Simulation summary

Calculations on an Al substitutional on Si (Al_Si) (next to 4 N) in Y2Si3N4O3 (P-421m) (substituted fraction x = 1/12) with PBEsol yield a calculated largest energy gap near the Fermi level of 2.893 eV and a calculated energy separation between the highest filled and lowest empty states of 0.000 eV.
With PBEsol, we obtain for a neutral Sn monovacancy (V_Sn) in Sn2GeSiO8 (P2/m) (supercell of 48 atoms) a mean radial displacement of the defect's first coordination shell (positive outward) of 0.016 Å and a max. displacement of host atoms of 0.195 Å.
With LDA, we obtain for the (11-20) face of In2CuIrSn2 (R-3m) (film 9.0 angstroms in thickness) an electron work function of 4.59 eV.
Calculations on a 2D form of HfZrSeS2O3 with PBE yield a calculated electronic band gap of 1.08 eV.
Calculations on IrSb3 (Im-3) with MS2 yield a calculated largest energy gap near the Fermi level of 0.278 eV and a calculated energy separation between the highest filled and lowest empty states of 0.278 eV.
With PBE, we obtain for neutral antisite Tl on the Sb sublattice (Tl_Sb) in TlSbPBr (R3m) (supercell of 28 atoms) an electronic density of states near the Fermi level (within about 0.4 eV) of 0.163 states/eV per atom.
Calculations on neutral antisite Ir on the Pd sublattice (Ir_Pd) (7-fold site) in IrPd2NiGe2 (P21/m) (pure-element reservoirs, 24-atom supercell) with MACE-MPA-0 (machine-learned potential) yield a formation energy of 1.07 eV.
Calculations on the (1 0 0) face of Ni2MnGa (I4/mmm) (film 5.7 angstroms in thickness) with PBE yield an electronic density of states near the Fermi level (within about 0.2 eV) of 0.663 states/eV per atom, a spin polarization near the Fermi level of -31.79 % and a largest single-site spin moment (m_max) of 3.785 μB.
Calculations on LiMg2Ag3 (P-3m1) with PBE yield a vL (polycrystal) of 3.711 km s⁻¹, a polycrystalline transverse sound velocity of 1.773 km s⁻¹ and a Debye characteristic temperature from elastic data of 227.3 K.
With PBEsol, we obtain for InGaAlP3 (Imm2) a lattice parameter a of 3.943 Å, a lattice parameter b of 3.951 Å and a unit-cell parameter c of 16.82 Å.
With r2SCAN, we obtain for Hg substituting for Al in Ga3AlAs3Sb (Amm2) (1 in 4) an energy of substitution of 1.63 eV.
Calculations on the (010) surface of GeSnO4 (Cmmm) (13.3 Å film) with PBE yield an avg. NN distance rNN of 1.956 Å, a slab thickness between the outermost nuclei of 12.60 Å and a closest atom–atom distance of 1.870 Å.
Calculations on a Li substitutional on Ni (Li_Ni) (site 5 of 6) in Mn2FeCo3Ni6 (Pmm2) (with 8.33% lithium) with PBEsol yield an electronic density of states near the Fermi level (within about 0.4 eV) of 1.115 states/eV per atom, a spin polarization near the Fermi level of -18.99 %, a total spin magnetic moment of the cell of 32.39 μB and a largest single-site spin moment (m_max) of 3.139 μB.
With r2SCAN, we obtain for an O substitutional on N (O_N) in GeSi2N4 (I41/amd) (substituted fraction x = 1/16) a lattice parameter a of 5.604 Å, a unit-cell parameter c of 7.942 Å, a ⟨dNN⟩ (dopant site, 4-fold coordination) of 1.928 Å and a relative change in volume per atom of 1.634 %.
With PBEsol, we obtain for a neutral Ba monovacancy (V_Ba) (site 1 of 2) in Ba2SrTi3O9 (P4mm) (pure-element reservoirs, 30-atom supercell) a formation energy of 8.95 eV.
With PBEsol, we obtain for neutral antisite Y on the Sc sublattice (Y_Sc) in YScO3 (P-1) (supercell of 30 atoms) (remark: doubtful: it relaxed to a cell whose proportions differ from the given one's by over 8%) a calculated largest energy gap near the Fermi level of 4.048 eV and a calculated energy separation between the highest filled and lowest empty states of 4.048 eV. In experiments on YScO3 (amorphous), the band gap is 6.0 eV (film).
With PET-OMat-S (machine-learned potential), we obtain for a W substitutional on Nb (W_Nb) (site 1 of 2) in NbSiC2 (P3m1) (substituted fraction x = 1/8) an energy of substitution of 0.70 eV.
Calculations on a C substitutional on N (C_N) (site 1 of 3) in Ga4Al2N3P3 (P3m1) (with 16.7% carbon) with PBEsol yield a calculated energy separation between the highest filled and lowest empty states of 0.000 eV.
With r2SCAN, we obtain for SiS2O6 (P21/c) a mean Si–neighbor distance (6 nearest neighbors) of 1.778 Å.
With LDA, we obtain for a 2D form of BN (P-6m2) (layer count 1) an electron affinity of 1.45 eV. In the lab, BN (cubic, F-43m) shows an electron affinity of -0.3 eV.
With PBEsol, we obtain for Ga5AlPN5 (Cm) (remark: doubtful) an electronic density of states near the Fermi level (within about 0.4 eV) of 0.017 states/eV per atom.
With PBE, we obtain for TaTi2C3 (Immm) an electronic density of states near the Fermi level (within about 0.2 eV) of 0.272 states/eV per atom.
With LDA, we obtain for an O substitutional on N (O_N) (site 3 of 3) in YSc5N6 (P-3m1) (with 16.7% oxygen) an electronic density of states near the Fermi level (within about 0.4 eV) of 0.149 states/eV per atom.
With LDA, we obtain for the (1 1 1) face of Li3Sb (Pm-3m) (film 4.7 angstroms in thickness) a surface formation energy of 0.44 J/m2.
With PBE, we obtain for the (0 1 0) face of AuCuSn8 (C222) (film 5.9 angstroms in thickness) (remark: doubtful) an electronic density of states near the Fermi level (within about 0.2 eV) of 0.440 states/eV per atom.
With PBE, we obtain for a neutral Se monovacancy (V_Se) (site 2 of 2) in Pb5S2Se3 (C2/m) (pure-element reservoirs, 30-atom supercell) (remark: doubtful: it includes the strain energy of another functional's geometry) a formation energy of 1.82 eV.
With PBE, we obtain for the (11-20) face of In3Al2P5 (R3m) (film 6.1 angstroms in thickness) a surface formation energy of 0.69 J/m2.
With WC, we obtain for a neutral Cr vacancy in La2CrAlO6 (R-3) (40-atom cell) a total spin magnetic moment of the cell of 6 μB and a largest single-site spin moment (m_max) of 1.923 μB.
With SCAN, we obtain for a 2D form of WMoTe4 (C2/m) (2-layer slab) an electron affinity of 3.76 eV.
Calculations on Ga substituting for Pt in PtNiAl2 (I4/mmm) (1 in 8) with r2SCAN yield an electronic density of states near the Fermi level (within about 0.4 eV) of 0.335 states/eV per atom.
Calculations on a neutral interstitial Cu atom (Cu_i) in Ga3AsSb2 (P3m1) (pure-element reservoirs, 24-atom supercell) with rVV10 (remark: doubtful: it includes the strain energy of another functional's geometry) yield a formation energy of 1.55 eV.
With PBEsol, we obtain for Cd substituting for Al (next to 3 P and 1 Sb) in Al2PSb (Pmm2) (1 in 12) a lattice parameter a of 4.037 Å, a lattice parameter b of 12.51 Å, a unit-cell parameter c of 5.882 Å, a ⟨dNN⟩ (dopant site, 4-fold coordination) of 2.590 Å and a relative change in volume per atom of 0.996 %.